Relaxed structures from a DFT study of Co substituting for Cu at the coincidence interface of Al-terminated θ-CuAl2(001) with Ti(0001)

They can include metastable forms and reference structures, such as a clean host or a free molecule. Learned potentials proposed many of the starting structures, and made any amorphous part.

A periodic cell (Al60CoCu29Ti60, net moment 2.7 μB), relaxed in r2SCAN with the first 33 atoms held:
150
Lattice="6.0007 6.0007 0 -12.0015 6.0007 0 -1.7239 -0.3663 21.6312" pbc="T T T"
Cu -4.832 5.656 0.276
Al -7.832 8.625 0.277
Al -4.163 10.399 0.41
Al -1.536 2.36 0.466
Ti 0.922 6.165 18.392
Ti -7.492 8.605 18.368
Ti -3.84 4.972 18.502
Ti -0.301 1.353 18.566
Ti -6.139 2.636 18.611
Ti 3.599 5.186 18.623
Ti -8.747 3.722 18.656
Ti -0.957 4.064 18.813
Ti -9.323 6.45 18.86
Ti -4.796 7.582 18.874
Ti 1.766 3.114 19.14
Ti -6.548 5.341 19.232
Ti -2.065 6.854 19.246
Ti -3.009 1.9 19.301
Ti -5.499 10.45 19.293
Cu -2.578 4.207 20.701
Cu 0.561 7.338 20.675
Cu -8.02 9.751 20.707
Al -4.906 3.702 20.839
Cu -11.01 6.674 20.825
Al 1.985 5.353 20.946
Al -6.831 7.6 20.859
Al -1.377 0.163 21.082
Al -0.518 2.738 21.098
Al -9.131 5.097 21.092
Al -7.426 2.849 21.201
Al -4.099 6.186 21.247
Cu -3.94 8.69 21.194
Al -0.828 5.589 21.53
Cu -3.816 7.8 1.311
Cu -6.86 10.843 1.307
Cu -0.991 4.823 1.386
Cu 2.061 7.735 1.375
Cu -10.01 7.781 1.395
Cu -6.723 4.518 1.484
Al -7.882 6.671 2.372
Al -5.971 8.675 2.459
Al 0.053 2.762 2.646
Al -2.985 3.801 2.571
Al 3.044 3.825 2.582
Al 1.092 5.721 2.634
Al -1.935 6.793 2.596
Al 4.135 6.755 2.619
Al -2.819 9.731 2.603
Al -10.806 5.696 2.67
Al -4.881 5.772 2.726
Al 0.047 8.603 2.695
Cu -6.866 10.724 3.73
Cu -3.886 1.752 3.755
Cu -6.917 4.774 3.847
Cu -0.943 4.772 3.773
Cu -9.879 7.745 3.772
Cu -3.945 7.823 3.768
Al -1.844 2.723 4.934
Al -3.007 5.743 4.948
Al 3.069 5.674 4.927
Al 0.021 6.827 4.947
Al 0.042 0.799 4.973
Al -4.857 3.808 4.971
Al 1.134 3.841 4.968
Al -8.927 5.733 5.011
Al -5.982 6.845 5.009
Al -7.863 8.727 4.954
Al -1.875 8.728 5.026
Al -4.86 9.828 4.984
Cu -3.888 1.738 6.097
Cu -6.876 4.74 6.248
Cu -0.955 4.8 6.159
Cu -9.922 7.774 6.168
Cu -3.933 7.817 6.192
Cu -6.888 10.765 6.166
Al -1.897 6.879 7.243
Al -1.885 0.795 7.278
Al -0.001 2.775 7.266
Al 3.132 3.742 7.343
Al -3.065 3.775 7.307
Al 1.211 5.696 7.273
Al -4.907 5.814 7.346
Al -5.814 2.64 7.39
Al -10.86 5.745 7.384
Al -7.845 6.823 7.373
Al -5.942 8.749 7.419
Al -2.88 9.807 7.463
Co -3.781 1.648 8.501
Cu -1.076 4.949 8.548
Cu -9.972 7.81 8.609
Cu -6.794 4.676 8.711
Cu -3.883 7.821 8.687
Cu -6.847 10.777 8.672
Al -0.303 1.14 9.477
Al 2.997 5.459 9.556
Al -1.504 8.255 9.558
Al -2.219 3.1 9.729
Al -3.49 5.601 9.655
Al -8.84 5.812 9.699
Al 0.571 6.496 9.728
Al -4.717 9.977 9.67
Al 0.682 3.684 9.752
Al -5.973 6.845 9.816
Al -7.966 8.768 9.804
Al -4.95 3.217 9.922
Ti -1.402 5.467 11.296
Ti -10.33 7.687 11.426
Ti -3.313 1.3 11.457
Ti -7.03 4.312 11.489
Ti -3.264 8.093 11.52
Ti -6.765 11.584 11.553
Ti -5.962 8.912 11.839
Ti -7.784 6.968 11.911
Ti 1.259 4.997 11.954
Ti -0.844 2.525 12.051
Ti -3.468 3.939 12.087
Ti -9.79 4.873 12.141
Ti -0.07 7.645 12.125
Ti -4.879 6.118 12.348
Ti -8.496 9.627 12.387
Ti -2.117 6.973 13.9
Ti -5.616 3.412 14.038
Ti -0.996 4.521 13.995
Ti 3.786 5.73 13.998
Ti -3.158 2.247 14.127
Ti 1.442 3.322 14.116
Ti -9.434 6.858 14.066
Ti -4.534 8.123 14.136
Ti -5.754 10.582 14.069
Ti -8.354 3.607 14.184
Ti -6.865 5.757 14.155
Ti -0.077 1.201 14.448
Ti 1.159 6.075 14.396
Ti -7.204 8.358 14.514
Ti -3.598 4.899 14.698
Ti -0.304 7.554 16.023
Ti -8.684 9.934 16.11
Ti -9.848 5.037 16.208
Ti -1.459 2.751 16.345
Ti -5.111 6.349 16.364
Ti -3.03 0.6 16.507
Ti -6.689 4.162 16.567
Ti 0.721 4.231 16.62
Ti -1.748 5.422 16.63
Ti -7.738 6.599 16.64
Ti -10.233 7.713 16.616
Ti -5.418 8.997 16.64
Ti -4.165 3.01 16.693
Ti -12.511 5.42 16.663
Ti -2.922 7.889 16.673

A periodic cell (Al60CoCu29Ti60, net moment 2.4 μB), relaxed in r2SCAN with the first 33 atoms held:
150
Lattice="6.0007 6.0007 0 -12.0015 6.0007 0 -1.7239 -0.3663 21.6312" pbc="T T T"
Cu -4.832 5.656 0.276
Al -7.832 8.625 0.277
Al -4.163 10.399 0.41
Al -1.536 2.36 0.466
Ti 0.922 6.165 18.392
Ti -7.492 8.605 18.368
Ti -3.84 4.972 18.502
Ti -0.301 1.353 18.566
Ti -6.139 2.636 18.611
Ti 3.599 5.186 18.623
Ti -8.747 3.722 18.656
Ti -0.957 4.064 18.813
Ti -9.323 6.45 18.86
Ti -4.796 7.582 18.874
Ti 1.766 3.114 19.14
Ti -6.548 5.341 19.232
Ti -2.065 6.854 19.246
Ti -3.009 1.9 19.301
Ti -5.499 10.45 19.293
Cu -2.578 4.207 20.701
Cu 0.561 7.338 20.675
Cu -8.02 9.751 20.707
Al -4.906 3.702 20.839
Cu -11.01 6.674 20.825
Al 1.985 5.353 20.946
Al -6.831 7.6 20.859
Al -1.377 0.163 21.082
Al -0.518 2.738 21.098
Al -9.131 5.097 21.092
Al -7.426 2.849 21.201
Al -4.099 6.186 21.247
Cu -3.94 8.69 21.194
Al -0.828 5.589 21.53
Cu -3.818 7.802 1.313
Cu -6.86 10.847 1.304
Cu -0.991 4.823 1.387
Cu 2.066 7.736 1.38
Cu -10.006 7.779 1.394
Cu -6.717 4.512 1.482
Al -7.881 6.674 2.367
Al -5.972 8.674 2.467
Al 0.065 2.767 2.636
Al -2.982 3.798 2.583
Al 3.043 3.825 2.576
Al 1.096 5.729 2.642
Al -1.936 6.794 2.593
Al 4.137 6.763 2.627
Al -2.821 9.734 2.603
Al -10.803 5.696 2.669
Al -4.872 5.781 2.723
Al 0.054 8.596 2.705
Cu -6.869 10.726 3.718
Cu -3.878 1.756 3.779
Cu -6.909 4.778 3.83
Cu -0.937 4.775 3.767
Cu -9.877 7.747 3.781
Cu -3.94 7.827 3.78
Al -1.831 2.716 4.946
Al 3.055 5.675 4.925
Al -7.861 8.722 4.95
Al 0.068 0.789 4.966
Al -4.838 3.82 4.966
Al 1.142 3.825 4.961
Al -8.923 5.736 5
Al -3.001 5.769 4.956
Al 0.037 6.85 4.972
Al -5.968 6.854 5.008
Al -1.885 8.733 5.022
Al -4.854 9.831 4.978
Cu -0.935 4.812 6.135
Cu -6.877 10.746 6.147
Cu -3.894 1.766 6.161
Cu -6.886 4.768 6.195
Cu -9.899 7.754 6.196
Cu -3.934 7.829 6.22
Al -1.809 0.784 7.174
Al 0.023 2.789 7.281
Al 3.13 3.731 7.34
Al -3.015 3.885 7.255
Al 1.204 5.657 7.252
Al -1.884 6.901 7.258
Al -5.875 2.781 7.368
Al -10.855 5.724 7.41
Al -4.968 5.8 7.406
Al -7.813 6.745 7.432
Al -5.958 8.744 7.418
Al -2.807 9.824 7.521
Cu -3.677 1.677 8.55
Cu -1.015 4.983 8.522
Cu -9.992 7.785 8.642
Cu -6.889 10.799 8.637
Co -6.793 4.686 8.689
Cu -3.902 7.842 8.702
Al -0.481 1.178 9.488
Al -1.492 8.406 9.534
Al 2.968 5.3 9.637
Al -8.809 5.669 9.679
Al -3.43 5.678 9.666
Al 0.553 6.521 9.734
Al -4.808 9.978 9.692
Al -2.2 3.282 9.788
Al 0.66 3.677 9.788
Al -5.993 6.73 9.823
Al -7.908 8.72 9.772
Al -4.983 3.373 9.902
Ti -3.266 1.324 11.395
Ti -1.398 5.53 11.361
Ti -10.366 7.605 11.371
Ti -7.02 4.344 11.48
Ti -3.228 8.107 11.522
Ti -6.742 11.531 11.541
Ti -7.855 6.942 11.885
Ti -5.968 8.808 11.864
Ti 1.271 5.04 11.96
Ti -0.838 2.546 12.056
Ti -3.468 3.965 12.094
Ti -0.027 7.689 12.118
Ti -9.817 4.834 12.151
Ti -4.844 6.139 12.379
Ti -8.521 9.58 12.354
Ti -2.093 6.996 13.91
Ti -0.997 4.526 14.014
Ti 3.763 5.707 13.97
Ti -3.157 2.241 14.099
Ti 1.422 3.319 14.105
Ti -5.609 3.437 14.054
Ti -6.869 5.784 14.146
Ti -9.462 6.853 14.053
Ti -5.771 10.564 14.067
Ti -8.34 3.631 14.198
Ti -4.513 8.136 14.156
Ti -0.102 1.184 14.44
Ti 1.145 6.087 14.402
Ti -7.216 8.356 14.507
Ti -3.587 4.912 14.707
Ti -0.3 7.563 16.034
Ti -8.691 9.931 16.106
Ti -9.861 5.04 16.209
Ti -1.462 2.752 16.342
Ti -5.117 6.353 16.363
Ti -3.031 0.598 16.494
Ti -6.687 4.169 16.574
Ti 0.718 4.232 16.618
Ti -1.745 5.429 16.641
Ti -7.748 6.601 16.633
Ti -10.245 7.713 16.608
Ti -5.426 8.997 16.644
Ti -4.161 3.012 16.691
Ti -12.52 5.417 16.66
Ti -2.923 7.895 16.678

A slab (Al60CoCu29Ti60, net moment 6.5 μB), relaxed in r2SCAN with the first 33 atoms held:
150
Lattice="6.0007 6.0007 0 -12.0015 6.0007 0 0 0 32.61" pbc="T T F"
Ti -7.492 8.605 13.248
Ti 0.922 6.165 13.272
Ti -0.301 1.353 13.446
Ti -3.84 4.972 13.382
Ti 3.599 5.186 13.503
Ti -0.138 8.637 13.491
Ti -2.746 9.723 13.536
Ti -0.957 4.064 13.693
Ti -9.323 6.45 13.74
Ti -4.796 7.582 13.754
Ti 1.766 3.114 14.02
Ti -6.548 5.341 14.112
Ti -2.065 6.854 14.126
Ti -3.009 1.9 14.181
Ti -5.499 10.45 14.173
Cu -2.578 4.207 15.581
Cu 0.561 7.338 15.555
Cu -8.02 9.751 15.587
Al -4.906 3.702 15.719
Cu -11.01 6.674 15.705
Al -6.831 7.6 15.739
Al 1.985 5.353 15.826
Al -0.518 2.738 15.978
Al -9.131 5.097 15.972
Al 4.624 6.164 15.962
Al -4.099 6.186 16.127
Cu -3.94 8.69 16.074
Al -1.425 8.85 16.081
Al -0.828 5.589 16.41
Cu -6.556 5.29 16.787
Al -9.556 8.259 16.788
Al -5.887 10.033 16.922
Al -3.26 1.994 16.977
Ti -2.154 5.574 6.505
Ti -7.037 4.194 6.624
Ti 1.298 1.804 6.701
Ti 0.708 4.708 6.695
Ti 5.412 5.876 6.683
Ti 2.476 6.779 6.651
Ti -7.883 7.082 6.691
Ti -3.027 8.294 6.704
Ti -5.912 8.975 6.738
Ti -3.99 3.594 6.787
Ti -1.341 2.506 7.039
Ti -9.729 4.926 7.022
Ti 3.451 3.722 7.109
Ti -0.164 7.312 7.094
Ti -4.895 6.173 7.161
Ti -5.763 3.295 8.895
Ti -1.033 4.469 8.866
Ti 3.783 5.667 8.859
Ti -6.86 5.788 8.934
Ti -9.434 6.825 8.949
Ti -3.252 2.195 9.021
Ti 1.505 3.341 8.955
Ti -2.107 6.992 8.965
Ti -4.589 8.09 8.999
Ti -5.67 10.603 8.951
Ti 1.14 6.02 9.185
Ti -2.456 9.673 9.19
Ti -0.114 1.257 9.264
Ti -3.656 4.853 9.346
Ti -7.257 8.427 9.251
Ti 3.294 3.898 11.038
Ti -0.283 7.496 10.979
Ti -1.5 2.713 11.233
Ti -9.887 5.049 11.229
Ti -5.096 6.321 11.202
Ti -6.718 4.163 11.437
Ti 2.921 6.585 11.381
Ti 0.681 4.22 11.471
Ti -1.819 5.379 11.46
Ti -7.74 6.626 11.469
Ti -10.269 7.712 11.485
Ti -5.464 8.984 11.486
Ti -6.548 11.444 11.509
Ti -4.185 3.031 11.551
Ti -2.936 7.878 11.586
Cu 3.395 4.493 17.813
Cu -5.54 7.429 17.822
Cu 0.265 1.41 17.891
Cu -2.716 4.453 17.907
Cu 0.321 7.385 17.901
Cu -2.453 10.142 17.985
Al -9.604 6.322 18.881
Al -7.684 8.321 18.945
Al -1.664 2.409 19.148
Al -4.712 3.428 19.109
Al 1.283 3.473 19.058
Al -3.669 6.415 19.107
Al 2.383 6.414 19.144
Al -4.556 9.359 19.115
Al -6.606 5.398 19.23
Al -0.653 5.379 19.171
Al -1.691 8.233 19.23
Al -6.542 11.34 19.161
Cu 3.375 4.377 20.213
Cu 0.381 1.39 20.264
Cu -8.649 4.409 20.327
Cu -2.68 4.401 20.299
Cu -5.669 7.439 20.284
Cu 0.37 7.401 20.316
Al -9.629 8.368 21.433
Al -6.607 9.449 21.449
Al -3.603 2.356 21.508
Al -6.601 3.443 21.529
Al -0.614 3.452 21.505
Al 1.289 5.347 21.474
Al -10.677 5.377 21.49
Al -4.721 5.38 21.497
Al -1.697 6.447 21.523
Al -7.718 6.475 21.519
Al 4.318 6.455 21.455
Al -3.61 8.351 21.541
Cu 3.347 4.415 22.602
Cu 0.345 1.404 22.687
Cu -8.652 4.404 22.713
Cu -2.674 4.417 22.692
Cu -5.676 7.428 22.708
Cu 0.364 7.394 22.726
Al 1.343 3.473 23.84
Al 2.44 6.417 23.85
Al -7.757 8.405 23.848
Al -6.649 11.334 23.842
Al -1.697 2.365 23.861
Al -4.706 3.457 23.885
Al -0.597 5.344 23.869
Al -6.617 5.378 23.887
Al -9.626 6.452 23.88
Al -3.611 6.478 23.867
Al -1.695 8.357 23.895
Al -4.719 9.477 23.875
Co 3.34 4.409 25.035
Cu -2.657 4.417 25.148
Cu 0.341 1.406 25.159
Cu -8.665 4.402 25.179
Cu -5.687 7.436 25.168
Cu 0.369 7.397 25.183
Al -3.497 2.296 26.087
Al 2.442 2.47 26.076
Al -6.551 3.511 26.109
Al -0.562 3.517 26.098
Al 1.393 5.268 26.057
Al -4.732 5.363 26.109
Al 4.24 6.346 26.065
Al -7.809 6.525 26.102
Al -1.724 6.481 26.118
Al -3.588 8.312 26.114
Al -6.722 9.545 26.068
Al -4.769 11.294 26.112

A slab (Al60CoCu29Ti60, net moment 8.3 μB), relaxed in r2SCAN with the first 33 atoms held:
150
Lattice="6.0007 6.0007 0 -12.0015 6.0007 0 0 0 32.61" pbc="T T F"
Ti -7.492 8.605 13.248
Ti 0.922 6.165 13.272
Ti -0.301 1.353 13.446
Ti -3.84 4.972 13.382
Ti 3.599 5.186 13.503
Ti -0.138 8.637 13.491
Ti -2.746 9.723 13.536
Ti -0.957 4.064 13.693
Ti -9.323 6.45 13.74
Ti -4.796 7.582 13.754
Ti 1.766 3.114 14.02
Ti -6.548 5.341 14.112
Ti -2.065 6.854 14.126
Ti -3.009 1.9 14.181
Ti -5.499 10.45 14.173
Cu -2.578 4.207 15.581
Cu 0.561 7.338 15.555
Cu -8.02 9.751 15.587
Al -4.906 3.702 15.719
Cu -11.01 6.674 15.705
Al -6.831 7.6 15.739
Al 1.985 5.353 15.826
Al -0.518 2.738 15.978
Al -9.131 5.097 15.972
Al 4.624 6.164 15.962
Al -4.099 6.186 16.127
Cu -3.94 8.69 16.074
Al -1.425 8.85 16.081
Al -0.828 5.589 16.41
Cu -6.556 5.29 16.787
Al -9.556 8.259 16.788
Al -5.887 10.033 16.922
Al -3.26 1.994 16.977
Co -0.04 6.439 5.229
Ti -7.016 4.25 6.617
Ti -2.097 5.491 6.561
Ti 2.378 6.674 6.59
Ti 1.293 1.749 6.702
Ti -4.11 3.54 6.747
Ti 0.6 4.671 6.668
Ti 5.361 5.876 6.655
Ti -7.836 7.087 6.713
Ti -2.885 8.243 6.676
Ti -5.874 9.027 6.702
Ti -1.365 2.488 6.999
Ti -9.721 4.904 7.002
Ti 3.452 3.726 7.073
Ti -4.907 6.179 7.144
Ti -0.164 7.405 7.194
Ti 1.525 3.338 8.926
Ti -1.051 4.412 8.911
Ti 3.775 5.666 8.859
Ti -9.422 6.826 8.942
Ti -5.66 10.631 8.929
Ti -3.285 2.177 8.957
Ti -5.785 3.35 8.96
Ti -6.862 5.81 8.958
Ti -2.125 6.958 9.008
Ti -4.585 8.1 8.956
Ti -0.124 1.281 9.234
Ti 1.125 5.993 9.214
Ti -7.25 8.45 9.231
Ti -2.46 9.664 9.172
Ti -3.664 4.847 9.332
Ti 3.29 3.899 11.036
Ti -0.29 7.497 10.986
Ti -1.519 2.689 11.25
Ti -9.884 5.053 11.229
Ti -5.088 6.329 11.192
Ti 2.916 6.578 11.367
Ti -4.19 3.029 11.544
Ti -6.726 4.178 11.456
Ti 0.669 4.205 11.464
Ti -1.827 5.37 11.474
Ti -7.741 6.644 11.47
Ti -10.274 7.71 11.479
Ti -5.463 8.989 11.473
Ti -6.549 11.451 11.497
Ti -2.936 7.881 11.591
Cu 3.395 4.49 17.811
Cu -5.535 7.424 17.824
Cu 0.262 1.409 17.888
Cu -2.712 4.449 17.914
Cu 0.312 7.399 17.9
Cu -2.451 10.146 17.989
Al -9.612 6.31 18.86
Al -7.684 8.32 18.94
Al -1.669 2.402 19.143
Al -4.704 3.426 19.116
Al 1.279 3.481 19.051
Al -3.663 6.409 19.117
Al 2.369 6.401 19.134
Al -4.549 9.357 19.109
Al -6.605 5.39 19.235
Al -0.655 5.386 19.166
Al -1.694 8.242 19.24
Al -6.548 11.337 19.159
Cu 3.373 4.374 20.215
Cu 0.381 1.39 20.251
Cu -8.653 4.411 20.345
Cu -2.672 4.396 20.321
Cu -5.669 7.437 20.276
Cu 0.369 7.4 20.31
Al -9.614 8.371 21.431
Al -6.617 9.45 21.449
Al -3.605 2.357 21.514
Al -6.606 3.452 21.538
Al -0.607 3.46 21.497
Al 1.302 5.343 21.473
Al -10.685 5.366 21.477
Al -4.715 5.369 21.508
Al -1.703 6.447 21.522
Al 4.298 6.446 21.452
Al -7.716 6.467 21.52
Al -3.602 8.347 21.536
Cu 0.342 1.402 22.654
Cu -8.666 4.412 22.74
Cu -2.657 4.405 22.726
Cu 3.347 4.411 22.667
Cu -5.654 7.408 22.687
Cu 0.339 7.411 22.707
Al -7.752 8.357 23.747
Al -6.613 11.335 23.748
Al 1.319 3.459 23.757
Al 2.427 6.457 23.755
Al -1.67 2.349 23.872
Al -4.703 3.45 23.898
Al -6.615 5.378 23.894
Al -0.582 5.367 23.866
Al -9.657 6.461 23.886
Al -3.605 6.463 23.871
Al -1.702 8.367 23.898
Al -4.729 9.445 23.866
Cu 0.333 1.397 25.141
Cu -8.697 4.448 25.221
Cu -2.625 4.364 25.198
Cu -5.688 7.444 25.157
Cu 0.364 7.382 25.172
Al -0.397 3.576 26.044
Al 1.577 5.326 26.047
Al -3.476 2.161 26.055
Al 2.367 2.581 26.081
Al -6.561 3.504 26.13
Al -4.726 5.361 26.128
Al 4.29 6.206 26.053
Al -1.739 6.48 26.118
Al -7.834 6.65 26.058
Al -3.582 8.313 26.113
Al -6.913 9.478 26.051
Al -4.932 11.222 26.054

A slab (Al60CoCu29Ti60, net moment 2.3 μB), relaxed in r2SCAN with the first 33 atoms held:
150
Lattice="6.0007 6.0007 0 -12.0015 6.0007 0 0 0 32.61" pbc="T T F"
Ti -7.492 8.605 13.248
Ti 0.922 6.165 13.272
Ti -0.301 1.353 13.446
Ti -3.84 4.972 13.382
Ti 3.599 5.186 13.503
Ti -0.138 8.637 13.491
Ti -2.746 9.723 13.536
Ti -0.957 4.064 13.693
Ti -9.323 6.45 13.74
Ti -4.796 7.582 13.754
Ti 1.766 3.114 14.02
Ti -6.548 5.341 14.112
Ti -2.065 6.854 14.126
Ti -3.009 1.9 14.181
Ti -5.499 10.45 14.173
Cu -2.578 4.207 15.581
Cu 0.561 7.338 15.555
Cu -8.02 9.751 15.587
Al -4.906 3.702 15.719
Cu -11.01 6.674 15.705
Al -6.831 7.6 15.739
Al 1.985 5.353 15.826
Al -0.518 2.738 15.978
Al -9.131 5.097 15.972
Al 4.624 6.164 15.962
Al -4.099 6.186 16.127
Cu -3.94 8.69 16.074
Al -1.425 8.85 16.081
Al -0.828 5.589 16.41
Cu -6.556 5.29 16.787
Al -9.556 8.259 16.788
Al -5.887 10.033 16.922
Al -3.26 1.994 16.977
Co -4.045 5.964 5.268
Ti -7.084 4.163 6.64
Ti 2.501 6.706 6.594
Ti -3.056 8.143 6.6
Ti 1.301 1.822 6.697
Ti -4.178 3.602 6.658
Ti 0.678 4.697 6.689
Ti -2.28 5.422 6.717
Ti 5.418 5.869 6.69
Ti -7.848 7.008 6.687
Ti -5.816 8.94 6.707
Ti -1.341 2.504 7.011
Ti -9.748 4.892 7.01
Ti -0.123 7.381 7.043
Ti 3.474 3.708 7.092
Ti -5.006 6.16 7.224
Ti -3.261 2.222 8.927
Ti -5.779 3.312 8.914
Ti 1.533 3.356 8.945
Ti -0.994 4.43 8.916
Ti 3.782 5.679 8.855
Ti -9.451 6.829 8.933
Ti -6.935 5.76 9.001
Ti -2.062 7.005 8.961
Ti -4.577 8.094 9.031
Ti -5.68 10.597 8.95
Ti -0.115 1.271 9.247
Ti 1.133 6.044 9.152
Ti -7.246 8.409 9.223
Ti -2.479 9.644 9.176
Ti -3.647 4.865 9.353
Ti 3.311 3.901 11.027
Ti -0.28 7.489 10.991
Ti -1.51 2.703 11.242
Ti -9.885 5.052 11.216
Ti -5.109 6.317 11.194
Ti 2.916 6.586 11.359
Ti -4.185 3.035 11.521
Ti -6.728 4.158 11.455
Ti 0.685 4.231 11.46
Ti -1.815 5.379 11.477
Ti -7.748 6.633 11.484
Ti -10.272 7.721 11.484
Ti -5.468 8.984 11.489
Ti -6.547 11.453 11.508
Ti -2.941 7.872 11.584
Cu 3.396 4.489 17.811
Cu -5.535 7.424 17.825
Cu 0.262 1.409 17.888
Cu -2.711 4.448 17.914
Cu 0.313 7.398 17.9
Cu -2.451 10.146 17.989
Al -9.612 6.31 18.86
Al -7.685 8.319 18.941
Al -1.668 2.402 19.143
Al -4.704 3.425 19.116
Al 1.28 3.48 19.051
Al -3.663 6.408 19.117
Al 2.369 6.4 19.134
Al -4.549 9.357 19.109
Al -6.604 5.389 19.235
Al -0.655 5.385 19.166
Al -1.694 8.241 19.239
Al -6.548 11.337 19.16
Cu 3.373 4.374 20.215
Cu 0.381 1.39 20.252
Cu -8.653 4.411 20.345
Cu -2.671 4.396 20.321
Cu -5.669 7.437 20.276
Cu 0.369 7.4 20.31
Al -9.614 8.371 21.431
Al -6.617 9.449 21.449
Al -3.605 2.357 21.514
Al -6.606 3.451 21.538
Al -0.607 3.459 21.497
Al 1.302 5.343 21.474
Al -10.685 5.366 21.477
Al -4.715 5.368 21.508
Al -1.703 6.446 21.522
Al 4.299 6.445 21.452
Al -7.716 6.467 21.52
Al -3.602 8.346 21.536
Cu 0.342 1.402 22.654
Cu -8.666 4.411 22.74
Cu -2.657 4.404 22.726
Cu 3.347 4.411 22.668
Cu -5.654 7.407 22.687
Cu 0.339 7.41 22.707
Al -7.752 8.356 23.747
Al -6.612 11.334 23.749
Al 1.319 3.459 23.757
Al 2.427 6.457 23.755
Al -1.67 2.349 23.872
Al -4.703 3.449 23.898
Al -6.615 5.378 23.894
Al -0.582 5.366 23.866
Al -9.657 6.46 23.886
Al -3.605 6.462 23.871
Al -1.702 8.367 23.898
Al -4.729 9.445 23.867
Cu 0.333 1.397 25.141
Cu -8.697 4.447 25.221
Cu -2.625 4.364 25.198
Cu -5.688 7.444 25.157
Cu 0.365 7.381 25.172
Al -0.398 3.576 26.044
Al 1.577 5.325 26.047
Al -3.476 2.161 26.055
Al 2.367 2.58 26.081
Al -6.561 3.503 26.13
Al -4.726 5.361 26.128
Al 4.29 6.207 26.053
Al -1.738 6.479 26.118
Al -7.834 6.649 26.059
Al -3.581 8.312 26.113
Al -6.913 9.479 26.051
Al -4.932 11.222 26.054

A slab (Al60CoCu29Ti60, net moment 5 μB), relaxed in r2SCAN with the first 33 atoms held:
150
Lattice="6.0007 6.0007 0 -12.0015 6.0007 0 0 0 32.61" pbc="T T F"
Ti -7.492 8.605 13.248
Ti 0.922 6.165 13.272
Ti -0.301 1.353 13.446
Ti -3.84 4.972 13.382
Ti 3.599 5.186 13.503
Ti -0.138 8.637 13.491
Ti -2.746 9.723 13.536
Ti -0.957 4.064 13.693
Ti -9.323 6.45 13.74
Ti -4.796 7.582 13.754
Ti 1.766 3.114 14.02
Ti -6.548 5.341 14.112
Ti -2.065 6.854 14.126
Ti -3.009 1.9 14.181
Ti -5.499 10.45 14.173
Cu -2.578 4.207 15.581
Cu 0.561 7.338 15.555
Cu -8.02 9.751 15.587
Al -4.906 3.702 15.719
Cu -11.01 6.674 15.705
Al -6.831 7.6 15.739
Al 1.985 5.353 15.826
Al -0.518 2.738 15.978
Al -9.131 5.097 15.972
Al 4.624 6.164 15.962
Al -4.099 6.186 16.127
Cu -3.94 8.69 16.074
Al -1.425 8.85 16.081
Al -0.828 5.589 16.41
Cu -6.556 5.29 16.787
Al -9.556 8.259 16.788
Al -5.887 10.033 16.922
Al -3.26 1.994 16.977
Co -1.167 7.845 5.235
Ti -2.145 5.635 6.519
Ti -6.997 4.042 6.601
Ti 2.481 6.723 6.6
Ti -3.01 8.254 6.641
Ti 1.31 1.81 6.703
Ti 0.688 4.711 6.678
Ti 5.386 5.888 6.667
Ti -7.837 7.018 6.68
Ti -5.893 8.986 6.724
Ti -4.034 3.564 6.756
Ti -1.342 2.507 7.042
Ti -9.705 4.931 7.033
Ti 3.436 3.721 7.098
Ti -4.914 6.139 7.106
Ti -0.121 7.363 7.183
Ti 1.495 3.346 8.946
Ti -1.031 4.489 8.856
Ti 3.795 5.673 8.86
Ti -6.87 5.785 8.93
Ti -9.42 6.836 8.949
Ti -5.664 10.596 8.935
Ti -3.26 2.19 8.997
Ti -5.748 3.334 8.973
Ti -2.11 7.005 9.018
Ti -4.599 8.084 8.978
Ti 1.161 6 9.224
Ti -7.257 8.427 9.232
Ti -2.448 9.664 9.196
Ti -0.097 1.248 9.262
Ti -3.642 4.865 9.309
Ti 3.297 3.902 11.025
Ti -0.276 7.502 10.99
Ti -1.492 2.717 11.209
Ti -9.887 5.056 11.216
Ti -5.086 6.316 11.186
Ti 2.939 6.59 11.381
Ti -6.718 4.172 11.457
Ti 0.686 4.214 11.476
Ti -1.815 5.38 11.468
Ti -7.737 6.631 11.467
Ti -10.262 7.716 11.491
Ti -5.462 8.979 11.477
Ti -6.543 11.439 11.509
Ti -4.171 3.038 11.555
Ti -2.934 7.88 11.593
Cu 3.396 4.489 17.811
Cu -5.535 7.424 17.824
Cu 0.262 1.409 17.888
Cu -2.711 4.448 17.914
Cu 0.313 7.398 17.9
Cu -2.45 10.146 17.989
Al -9.612 6.31 18.86
Al -7.684 8.319 18.94
Al -1.668 2.402 19.143
Al -4.704 3.425 19.116
Al 1.279 3.48 19.051
Al -3.663 6.408 19.116
Al 2.369 6.4 19.134
Al -4.549 9.357 19.109
Al -6.605 5.39 19.235
Al -0.655 5.386 19.166
Al -1.694 8.241 19.24
Al -6.548 11.337 19.159
Cu 3.373 4.374 20.214
Cu 0.381 1.39 20.252
Cu -8.652 4.411 20.345
Cu -2.671 4.396 20.321
Cu -5.668 7.437 20.276
Cu 0.369 7.4 20.31
Al -9.614 8.371 21.431
Al -6.617 9.449 21.449
Al -3.605 2.357 21.515
Al -6.606 3.452 21.538
Al -0.607 3.459 21.497
Al 1.302 5.343 21.473
Al -10.685 5.366 21.477
Al -4.715 5.369 21.508
Al -1.703 6.447 21.522
Al 4.298 6.446 21.452
Al -7.715 6.467 21.52
Al -3.602 8.347 21.536
Cu 0.342 1.402 22.654
Cu -8.666 4.412 22.74
Cu -2.656 4.405 22.726
Cu 3.347 4.411 22.666
Cu -5.654 7.408 22.687
Cu 0.339 7.411 22.707
Al -7.752 8.358 23.747
Al -6.613 11.334 23.748
Al 1.319 3.459 23.757
Al 2.427 6.456 23.755
Al -1.67 2.349 23.872
Al -4.702 3.449 23.899
Al -6.615 5.378 23.894
Al -0.582 5.366 23.866
Al -9.657 6.461 23.885
Al -3.605 6.463 23.871
Al -1.702 8.367 23.898
Al -4.729 9.445 23.866
Cu 0.333 1.397 25.142
Cu -8.697 4.448 25.221
Cu -2.625 4.363 25.198
Cu -5.687 7.444 25.157
Cu 0.364 7.382 25.173
Al -0.397 3.576 26.043
Al 1.576 5.327 26.049
Al -3.475 2.16 26.055
Al 2.367 2.582 26.081
Al -6.56 3.504 26.13
Al -4.725 5.361 26.128
Al 4.29 6.205 26.054
Al -1.738 6.479 26.118
Al -7.835 6.651 26.058
Al -3.582 8.313 26.113
Al -6.912 9.477 26.052
Al -4.932 11.222 26.053
